## ZrNbMoN₅ (space group P2₁, #4)
r2SCAN meta-GGA results
formation energy: -0.99 eV per atom

## TiTaNb₄Mn₉Sn₅ (space group I-4, #82)
r2SCAN meta-GGA results
formation energy: -0.11 eV per atom

## InAlHfO₅ (space group P2/m, #10)
r²SCAN+rVV10 results
formation energy: -3.03 eV per atom

## LaLuMgAl (space group F-43m, #216)
r2SCAN meta-GGA results
formation energy: -0.26 eV per atom

## AlB₂ (space group P6/mmm, #191)
r2SCAN meta-GGA results
formation energy: -0.04 eV per atom
measured: formation enthalpy -67 kJ/mol (hexagonal)

## ZrTa₂Ge₃ (space group Pnma, #62)
r2SCAN meta-GGA results
formation energy: -0.30 eV per atom

## GaSnO₂ (space group Immm, #71)
r²SCAN+rVV10 results
formation energy: -1.56 eV per atom

## ZnGa₂O₂ (space group P2₁/c, #14)
r2SCAN meta-GGA results
formation energy: -1.38 eV per atom

## AuCAs (space group P2/m, #10)
r²SCAN+rVV10 results
formation energy: 0.04 eV per atom

## Th2CoNi9 (space group Immm)
r2SCAN meta-GGA results
formation energy: -0.33 eV per atom

## Mo₅N₆ (space group P6₃/mcm, #193)
r2SCAN meta-GGA results
formation energy: -0.47 eV per atom

## ZnHfF₆ (space group I4/m, #87), no spin
r2SCAN meta-GGA results
formation energy: -3.35 eV per atom

## Nb₂VO₇ (space group C2, #5)
r²SCAN+U+rVV10 results
formation energy: -2.78 eV per atom

## Fe₃Pd₄Al₈ (space group Pm-3m, #221)
r2SCAN meta-GGA results
formation energy: -0.58 eV per atom

## YAu₃O₃ (space group C2, #5)
r2SCAN meta-GGA results
formation energy: -1.43 eV per atom

## ordered In₀.₂Al₀.₈As (space group I-4m2, #119)
r²SCAN+rVV10 results
formation energy: -0.55 eV per atom

## Fe₃Ni₈ (space group C2/m, #12)
r2SCAN meta-GGA results
formation energy: -0.10 eV per atom

## CaMg₂Se₃ (space group I4/mmm, #139)
r²SCAN+rVV10 results
formation energy: -1.72 eV per atom

## NiPd₃Cu₂ (space group P-3m1, #164)
DFT (PBEsol) results
formation energy: -0.02 eV per atom

## Co3Ni4H3 (space group R-3m)
r2SCAN meta-GGA results
formation energy: 0.07 eV per atom

## Mn₃O₂Se (space group C2/c, #15)
r2SCAN meta-GGA results
formation energy: -1.51 eV per atom

## In₃P₂ (space group P-4m2, #115)
r²SCAN+rVV10 results
formation energy: -0.26 eV per atom

## HgAlSiSb3 (space group C2221)
r²SCAN+rVV10 results
formation energy: 0.01 eV per atom

## TiNi2Si2Bi (space group Pm)
r2SCAN meta-GGA results
formation energy: -0.49 eV per atom